First-principles data

r²SCAN+rVV10 predicts that the InPb2Bi(311) surface [P4/mmm] has a vacuum work function of 4.04 eV.

r2SCAN predicts that a (10-1) slab of yttrium sesquisulfide (Y2S3) [C2/m] has an ionisation energy of 6.16 eV.

HSE06 predicts that CuHgZnGaTe4 [I-4] has a magnetic moment per atom of 0.00 Bohr magnetons per atom.

r2SCAN gives NiPt2Sn4 [R-3m] a shear modulus G of 43 GPa and a Young's modulus of 116 GPa.

r2SCAN gives the CaPtSi(100) surface [P2_13] a surface formation energy of 1.35 J m-2.

r2SCAN predicts that TlCuZn2As2S6 [I-42m] has a crystal density of 4.67 g/cm^3, a decomposition energy (negative if stable) of 28 meV per atom and a cohesive energy per atom of 3.20 eV/atom.

r2SCAN predicts that the TaNi2B2(110) surface [I4/mmm] has a vacuum work function of 4.43 eV.

a fit to the RPA's screening (on r²SCAN's bands) predicts that scandium orthotantalate (ScTaO4) [I4_1md] has an inverse screening length μ of 1.43 Å⁻¹.